Calculated properties

At the MACE-MPA-0 (machine-learned potential) level, AgO2Rb2STl3 [Pmm2, No. 25] (remark: doubtful: the cell and its end members may not have kept one structure) shows a ΔE_mix vs. P4/mmm Rb5AgO2S and P4/mmm Tl5AgO2S of -16.94 meV/atom.

At the DFT (r2SCAN) level, AgO2Rb3STl2 [P-4m2, No. 115] (remark: doubtful: the cell and its end members may not have kept one structure) shows a ΔE_mix vs. P4/mmm Rb5AgO2S and P4/mmm Tl5AgO2S of -11.86 meV/atom.